DFT results

At the PBEsol on HSE06 geometries level, Cu on Ga's site in wurtzite GaN (P63mc) (charge 0, spin 1, about Cs symmetry, nucleus: Ga with 4 N at 1.94 to 1.96 Å, 3.19 Å from the atom with the most spin, mean of 2 alike) (remark: the isotropic part lacks core polarization) shows an isotropic hf interaction constant a of ⁶⁹Ga of -17.9 MHz and an anisotropic part (A∥ − a_iso)/2 of the ⁶⁹Ga hyperfine interaction of 0.90 MHz.
At the r2SCAN-D4//ωB97X-D3(BJ) level, the gas-phase dissociative electron attachment e⁻ + Ta(NtBu)Cl → TaCl⁻ + NtBu (remark: not checked against measurements; includes a large, rough spin-orbit shift) shows a thermodynamic energy threshold E_thr at 0 K of 4.84 eV.
At the transition-state theory on ωB97M-V//r2SCAN+rVV10 level, the reaction O-H* + Ru(chd)(CO)3 → O-Ru(CO)3(chd·H)* (Ru(chd)(CO)3 = tricarbonyl(1,3-cyclohexadiene)ruthenium) at a full inhibitor layer of trimethoxy(propyl)silane (bound by Si(nPr)(OMe)3 + H* → SiC5H13O2* + CH4O; 2.8 per nm²) on amorphous SiO2 with 4.1 OH per nm² (1.45 nm² cell, gas at 10 Pa) (remark: not checked against measurements; from a constrained structure, not a true saddle; one patch of a glass that a learned potential made; the final products' energy is unknown; the slab has a lower form; with estimated vibrations) shows a log10 of the site-normalised net rate (s⁻¹) at 150 °C, parallel reactions not considered of -62.5, a log10 of the site-normalised net rate (s⁻¹) at 250 °C, parallel reactions not considered of -50.9 and a log10 of the site-normalised net rate (s⁻¹) at 350 °C, parallel reactions not considered of -43.0.
At the r2SCAN + a Boltzmann size-effect model level, delta-Ni5Ga3 (averaged over crystal orientations, single-crystalline, specularity p = 0, a axis shorter than b) (remark: not checked against measurements; its bulk resistivity comes from a calculation that missed its lab check) shows an electrical resistivity at T = 295 K for a square cross-section interconnect line with 5 nm width of 40.4 uOhm cm, an electrical resistivity at T = 295 K for a square cross-section interconnect line with 10 nm width of 26.8 uOhm cm, an electrical resistivity at T = 295 K for a square cross-section interconnect line with 20 nm width of 20.0 uOhm cm and an electrical resistivity at T = 295 K for a square cross-section interconnect line with 50 nm width of 16.0 uOhm cm.
At the ωB97X-D3(BJ) level, gaseous GeOBr (name: bromooxogermanium) shows a Ge–O interatomic distance of 1.650 angstrom, a Ge–Br interatomic distance of 2.316 angstrom and a bromine–germanium–oxygen angle of 120 deg.
At the TASK level, an O vacancy near the interface of Al2O3 on Ge(001) (1.4 Å into the amorphous Al2O3 from interface 1, the upper (001) face of Ge against Al2O3, at a site bonded to 1 Al + 1 Ge) (remark: one site in one model; shallow levels aren't counted; includes a wider rearrangement of the stack) shows a charge state of lowest formation energy over the whole Ge band gap of 0.00 e.
According to r²SCAN, Mn on Zn's site in wurtzite ZnO (P63mc) (in its lowest form at each charge) (remark: not checked against measurements) has a minimum principal component of the elastic dipole tensor, charge state +2, Fermi level at the valence band maximum (positive for expansion) of 2.7 eV, an intermediate principal value of the elastic dipole tensor (positive = expansive) for charge state +2, Fermi level at the VBM of 4.8 eV and a largest elastic dipole eigenvalue at charge +2, Fermi energy at the valence-band maximum (positive if the lattice expands) of 8.5 eV.
At the ωB97M-V//ωB97X-D3(BJ) level, formation of the Br⁺ fragment ion from gaseous SiFBr2⁺ by neutral loss of SiFBr (remark: not checked against measurements) shows an E_diss at 0 K of 5.74 eV.
According to transition-state theory on ωB97M-V//r2SCAN+rVV10, the reaction [C4H9S]* + HfI4 → I* + [C4H9S]HfI3 at a full inhibitor layer of butanethiol (bound by BuSH + OH* → C4H9S* + H2O; 3.3 per nm²) on amorphous HfO2 surface bearing 6.7 OH groups per nm² (supercell area 1.19 nm², p_gas = 10 Pa) (remark: not checked against measurements; from a constrained structure, not a true saddle; in the adsorbed product the ligand only bridges to the surface; one patch of a glass that a learned potential made; with estimated vibrations) has a log10 of the site-normalised net rate (s⁻¹) at 150 °C, parallel reactions not considered of 3.4, a log10 of the site-normalised net rate (s⁻¹) at 250 °C, parallel reactions not considered of 3.9 and a log10 of the site-normalised net rate (s⁻¹) at 350 °C, parallel reactions not considered of 3.9.
At the r2SCAN+rVV10 level, α-PbO2-type TiO2 with 1 Y for Ti and 1 Cl for O in 8 formula units (lowest arrangement found, stress-free) (remark: this method missed its lab check; the α-PbO2-type cell is partly reconstructed; functionals give different forms of the α-PbO2-type cell; these methods wrongly put other TiO2 phases below rutile; the α-PbO2-type cell's phonons weren't tested) shows an E − E_rutile of 16.4 meV per formula unit.
According to r²SCAN, an In atom (neighbours O at 2.11, 2.20, 2.22 and 2.49 Å; nearest metal Zn at 2.80 Å; 3.05 Å from the defect) with the most spin in its sphere at an O vacancy holding one H (charge 0; as H on metal; the missing O was bonded to 2 In and 2 Zn; nearest metals Zn at 1.7 Å, Zn at 1.7 Å, In at 2.7 Å, Ga at 3.0 Å and In at 3.2 Å) in melt-quenched amorphous InGaZnO4 (quench rate 270 K/ps) (remark: not checked against measurements; a learned potential made the glass; the structure isn't a minimum in HSE06; it may ionize in a larger cell; this method's Ga and In couplings were 30 to 70% too small in two measured radicals; the isotropic part lacks core polarization; this form is never the stable one in HSE06) has an isotropic ¹¹⁵In HFCC of 5696 MHz, a smallest-magnitude eigenvalue of the In-115 hyperfine matrix of 5615 MHz, an intermediate-magnitude principal value of the ¹¹⁵In hyperfine tensor of 5620 MHz and a largest-magnitude principal value of the ¹¹⁵In hyperfine tensor of 5852 MHz.
At the r2SCAN+rVV10 level, one Ar atom in amorphous sp²-bonded BN (at one cell's lowest site, centred 3.05 Å from the nearest atom of the undisturbed glass, closest contact Ar to B 3.09 Å, at rest) (remark: the glass is a bond-switching model) shows a Bader atomic charge Q(Ar) of -0.02 e, a displacement of the most displaced atom of the amorphous host of 0.05 angstrom and a deformation energy of the glass of 0.01 eV.
At the r²SCAN level, an In atom (bonded to 6 O; 3.21 Å from the defect) at interstitial H (charge +1; as a hydroxyl; nearest metals In at 2.7 Å, In at 2.8 Å, In at 2.8 Å, In at 3.0 Å and In at 3.0 Å) in amorphous In-Ga oxide (In:Ga = 3:1) (remark: such values missed their lab check, which had only other elements; a learned potential made the glass; includes a lasting rearrangement of the glass) shows a quadrupole coupling constant C_Q of ¹¹⁵In of 234 MHz and an electric-field-gradient (EFG) asymmetry η of 0.86.
According to HISS, O vacancy with added F near the amorphous HfO2/amorphous InGaZnO4 interface (0.8 Å from interface 1 on the amorphous InGaZnO4 side) (remark: one site in one model; a nearby site is lower; a lower state of another sort isn't counted; includes a wider rearrangement of the stack; a lower structure may be missing; not checked against measurements) has a dissociation energy for release of a free F atom, E_F = E_VBM of a-InGaZnO4 of 0.68 eV, a F binding energy with E_F at midgap of a-InGaZnO4 (free-atom reference, positive = bound) of 2.46 eV and an energy released on binding a free F atom, with the Fermi level at the conduction-band minimum of amorphous InGaZnO4 of 4.23 eV.
According to r2SCAN on PBEsol geometries, randomly located carbon interstitial defects (C_i) in orthorhombic NiSi (Pnma, no. 62) (defect-to-lattice-site ratio 6.2:100, DFT site search used to set the initial position) (remark: the interstitials may not be on their most stable site; a cell changed shape, which a film might not allow; not fully relaxed) has a density of states at the Fermi level of 0.31 states/(eV atom).
According to DD-RSH-CAM, interstitial P in HfZrO4 (P21) (an ordered alloy) (remark: a lower state may be missing; an unsure finite-size correction; this method missed its lab check) has an E(+5/+3) - E_VBM of 3.47 eV and an E_CBM - E(+5/+3) of 3.27 eV.
According to r2SCAN+rVV10, rs-GaN with 8.33 cation% Zn and 4.17 cation% Ta (fully relaxed Ga42Zn4Ta2N48 supercell, one special quasi-random structure) (remark: not checked against measurements) has a lattice parameter a of 4.235 angstrom.
At the ωB97X-D3(BJ) level, gaseous NbH(SiH3NC(CH3)3)(N(CH3)2)3 shows a dipole moment of 0.38 D.
At the HSE level, tetragonal (P42/nmc) HfO2 co-doped with 12.5 at.% La and 12.5 at.% Nb (cation basis) (fully relaxed Hf24La4Nb4O64 supercell, one special quasi-random structure) (remark: not checked against measurements; the tetragonal cell is distorted, and is tetragonal only on average) shows an average high-frequency dielectric constant ε_∞ of 4.49.
According to r²SCAN, a Na substitutional on Al in wurtzite AlN (P63mc, no. 186) (q = -2) has a minimum principal value of the onsite force-constant tensor Φ_ii of the sodium atom of 8.1 eV/Å², an on-site IFC of Na (intermediate axis) of 10.4 eV/Å² and a maximum principal value of the onsite force-constant tensor Φ_ii of the sodium atom of 10.4 eV/Å².
At the HSE06 (partly with r2SCAN force constants) + T-matrix and Boltzmann transport level, interstitial F in 3C-SiC (F-43m) (charge +1, no free-carrier scattering, 1e20 defects/cm³) (remark: the same calculation in r2SCAN missed its lab check on dopants that give free carriers; the defect's scattering is probably a little low; may not be converged in the phonon mesh; from a small supercell, whose images affect the defect strongly; rough, as an atom is too loosely held to be harmonic) shows a relative lowering of the 300 K lattice thermal conductivity of 42 % and a Δ(1/κ) at 300 K of 1.3 m K/kW.
According to PBEsol ΔSCF on r2SCAN+rVV10 geometries, a C atom (in C6H15O3Si; bonded to 3 H and C; one of 3 alike) of reacted Si(OEt)4 (split into C6H15O3Si (on W) and C2H5O (on W)) on clean W(110) (at a coverage of 0.88/nm²) (remark: its lab check passed, but had no case like this; other products may be lower) has a C 1s BE (vs. E_F, one-point calibration to experiment) of 284.87 eV.
At the RPBE on rescaled rev-vdW-DF2 geometries level, substitutional Ru at a site 2.3 Å below the Pt(111) surface (remark: the same calculation in rev-vdW-DF2 missed its lab check on pure metals) shows a Ru-for-Pt substitution energy vs. solid ruthenium and platinum of 0.02 eV and an energy of segregation from the corresponding site 4.6 Å deep to this site (negative if favorable) of 0.01 eV.
At the RPBE//r2SCAN+rVV10 level, gaseous In(NMe2)3 (remark: only r2SCAN+rVV10 has a lab check's verdict) shows a dimerisation energy per dimer, negative if bound of -0.92 eV.
According to ωB97M-V//ωB97X-D3(BJ), gaseous W(O)Me2⁻ (doublet, anion of: dimethyloxotungsten) has a quartet-state electronic energy with respect to the doublet state of 0.42 eV.
According to B2GP-PLYP-D3(BJ)//ωB97X-D3(BJ), the gas-phase ion-pair formation e⁻ + BMe(OH) → BMe⁺ + OH⁻ + e⁻ (remark: not checked against measurements) has a thermodynamic energy threshold E_thr at 0 K of 12.11 eV.
According to rev-vdW-DF2, splitting of MoO2(CH3)Cl* into co-products MoO2Cl* and CH3* on the (321) face of molybdenum (remark: this method missed its lab check; the barrier may be too low, as DFT didn't follow the whole path) has an activation barrier relative to the adsorbed reactant of 0.24 eV.
According to RPBE//rev-vdW-DF2, Ta(N(CH3)2)2 adsorbed on N-terminated ε-TaN(10-11) (remark: the same calculation in rev-vdW-DF2 missed its lab check) has a formation energy w.r.t. Ta(s) + CH4(g) + NH3(g) + H2(g) of 3.32 eV.
At the PBE0-D3(BJ) on r2SCAN+rVV10 geometries level, the reaction Si-O + H2O → Si-OH + H-O of one molecule with one Si-O bond in La2Si2O7 glass (for one 1.59 Å Si–O bond chosen for a low-energy transition state, attacked Si bonded to 4 O, leaving O bonded to 1 Si and 2 La at 105° and 141° to that bond) (remark: not checked against measurements; a learned potential made the glass; other bonds change too; the search is unsure in glasses with a metal) shows an initial-state energy (molecule next to the bond) referenced to the free gas and the bare glass of -0.53 eV.
According to r2SCAN-D4/SMD//B3LYP-D4 with no outer waters and a literature proton hydration energy, the reaction [In(C5H7O2)(H2O)4]²⁺ ⇌ [In(C5H7O2)(OH)(H2O)3]⁺ + H⁺ in aqueous solution (ligand, in any protonation state: acetylacetonate) (remark: the same calculation in ωB97M-V/SMD missed its lab check; the method's mean absolute error on like measurements is 4.0 log units; a structure keeps a stray imaginary mode) has a pKa value at 25 °C of 1.2.
According to ωB97M-V//PBE0-D3(BJ), the gas-phase reaction Al(CH2CHCH2)I2 → Al(CH2CHCH)I + HI (remark: not checked against measurements) has a 298 K enthalpy of reaction of 227.7 kJ mol⁻¹.
According to optB88-vdW//r2SCAN+rVV10, the reaction [C4H9S]* + AlCl3 → Cl* + [C4H9S]AlCl2 at a full inhibitor layer of butanethiol (bound by BuSH → C4H9S* + ½ H2; 5.7 per nm²) on clean Ru(0001) (cell footprint 1.57 nm²) (remark: not checked against measurements) has an energy of the adsorbed products relative to the separated reactants of 0.96 eV.